DFT results

PBE predicts that GaIn$_{2}$Sc$_{3}$N$_{6}$ (space group #146) has a theoretical band gap of 1.57 eV.
In the lab, AuCu3 (fcc, Fm-3m) shows a Young's modulus of 114.74 GPa (polycrystal). PBE predicts that AuCu3 (space group P-6m2) has a density of states within about 0.4 eV of the Fermi level of 0.316 states/eV per atom, a shear modulus (Hill average) of 37.63 GPa, a Young's modulus (Hill average) of 103.5 GPa, an elastic constant C11 of 195.9 GPa, an elastic constant C12 of 131.6 GPa and an elastic constant C13 of 95.84 GPa.